At the RPBE level, Co migration along the Σ5 (210)[001] symmetric tilt grain boundary in fcc Ir (remark: the same calculation in r2SCAN missed its lab check) shows an energy of the substitutional Co above the most stable state of Co there of 0.00 eV, an energy of the pair of substitutional Co and a vacancy on Ir sites above the most stable state of Co there of 1.19 eV and an energy of the Co interstitial or interstitialcy above the most stable state of Co there of 0.59 eV.